Ta4ZnPbC2 (P-6m2, No. 187) was studied in mBEEF, where its electronic density of states near the Fermi level (within about 0.2 eV) equals 0.471 states/eV per atom.